Simulation summary

With r2SCAN, we obtain for LiHg2TlTe4 in #1 (remark: doubtful: the gap is so narrow that the bands may be inverted) a mh* (harmonic average over directions) of 0.119 m_0.

Calculations on ScAsO3 in R3m with r²SCAN+D3(BJ) yield a mh* (harmonic average over directions) of 1.844 m_0.